Computed values

The (100) surface of BaMgS2 (space group Pnma) (10.7 Å film) was studied in HISS+SOC, where its CBM depth below vacuum equals 3.27 eV. The (11-20) surface of Y2NiZnO6 (space group R-3) (10.9 Å film) was studied in LDA, where its CBM depth below vacuum equals 5.99 eV. Within PBEsol, the (101̄0) face of CsVMo₂O₈ (space group P3̄m1) (thickness t = 14.7 Å) is found to have a CBM depth below vacuum of 4.13 eV. Within GAM, the (010) surface of RbCaBrI2 (space group P21/m) (6.9 Å film) is found to have a CBM depth below vacuum of 2.69 eV. A (110) thin film of La₃CuO₆ (≈10-Å-thick layer with the outermost O substituted by S, indices in the ordered crystal's lattice basis) was studied in HSE06, where its CBM depth below vacuum equals 4.89 eV. The (001) face of LaTaO₄ (space group I4₁/a) (thickness t = 8.6 Å) was studied in HSE06, where its CBM depth below vacuum equals 2.02 eV. Within r²SCAN+rVV10, the (11-20) surface of MgHgBeS3 (space group P3m1) (5.8 Å film) is found to have a CBM depth below vacuum of 3.61 eV. Within HSE12+SOC, the (110) face of InGaAsSb (space group P222₁) (thickness t = 13.0 Å) is found to have a CBM depth below vacuum of 3.83 eV. The (001) surface of monoclinic ZrO2 (space group P21/c) (10.4 Å film) was studied in HSE06@PBE, where its CBM depth below vacuum equals 2.80 eV. Experimentally, ZrO2 (phase not stated) has an electron affinity of 2.5 eV. The (101) face of Rb₂VCl₄Br₂ (space group I4/mmm) (thickness t = 11.5 Å) was studied in HSE06, where its CBM depth below vacuum equals 5.03 eV. Within r²SCAN, the (001) face of V₄AlSe₈ (space group F4̄3m) (thickness t = 10.1 Å) is found to have a CBM depth below vacuum of 5.13 eV. Within WC, the (010) face of Al₂O₃ (space group P2₁/c) (thickness t = 6.0 Å) is found to have a CBM depth below vacuum of 3.78 eV. As measured, Al2O3 (amorphous) has an electron affinity of 3 eV. Within PBEsol, a two-dimensional crystal of ZrSe₂I₂ is found to have a CBM depth below vacuum of 4.46 eV. Within HSE03+SOC, the (110) face of ScTaCo₂Bi₂ (space group Pmn2₁) (thickness t = 7.7 Å) is found to have a CBM depth below vacuum of 3.50 eV. Within r²SCAN, the (010) face of MgCu₂SiSe₃Te (space group Cm) (thickness t = 12.2 Å) is found to have a CBM depth below vacuum of 3.69 eV. The (11-20) surface of CaTlSbCl6 (space group P312) (7.0 Å film) was studied in HSE06, where its CBM depth below vacuum equals 3.17 eV. The (100) surface of Cd3Zn2Te5 (space group I-4m2) (4.5 Å film) was studied in HISS, where its CBM depth below vacuum equals 2.98 eV. The (110) surface of BaPo (space group Fm-3m) (5.0 Å film) was studied in PBEsol, where its CBM depth below vacuum equals 2.22 eV. The (010) surface of RbSr2TaO5 (space group Immm) (6.2 Å film) was studied in PBEsol, where its CBM depth below vacuum equals 2.42 eV. Within LDA, the (001) face of Li₉BiSb₂ (space group Immm) (thickness t = 20.8 Å) is found to have a CBM depth below vacuum of 3.26 eV. The (110) face of LiMgN (space group F4̄3m) (thickness t = 3.5 Å) was studied in HSE06, where its CBM depth below vacuum equals 1.90 eV. Within r²SCAN, the (11-20) surface of InGa4As3Sb2 (space group R3m) (8.4 Å film) is found to have a CBM depth below vacuum of 3.88 eV. Within PBEsol+D3(BJ), the (112̄0) face of Sr₂NH (space group R3̄m) (thickness t = 13.2 Å) is found to have a CBM depth below vacuum of 1.40 eV. A sheet of CaMgSbI (space group R-3m) (1 layer) was studied in rVV10, where its CBM depth below vacuum equals 3.72 eV. The (100) surface of Pb5Se2Te3 (space group I4/mmm) (4.5 Å film) was studied in PBEsol, where its CBM depth below vacuum equals 3.54 eV. The (100) face of CaHfV₂O₈ (space group I4̄m2) (thickness t = 7.0 Å) was studied in HSE06, where its CBM depth below vacuum equals 4.11 eV. The (100) face of Sr₂BeP₂ (space group Cmc2₁) (thickness t = 3.9 Å) was studied in PBEsol, where its CBM depth below vacuum equals 2.74 eV. The (100) face of ScIn₃AlN₅ (space group Imm2) (thickness t = 6.9 Å) was studied in HSE06, where its CBM depth below vacuum equals 4.01 eV. The (010) face of double perovskite Sr₂YSbO₆ (thickness t = 8.8 Å) was studied in HISS+SOC, where its CBM depth below vacuum equals 2.57 eV. Within N12, the (11-20) surface of SrCu2Se2 (space group P-3m1) (8.2 Å film) is found to have a CBM depth below vacuum of 2.61 eV. A two-dimensional crystal of NbTeI₃ (space group P2/c) (2L) was studied in LDA, where its CBM depth below vacuum equals 4.71 eV. The (112̄0) face of KCuTe (space group P6₃/mmc) (thickness t = 11.0 Å) was studied in mBEEF, where its CBM depth below vacuum equals 2.59 eV.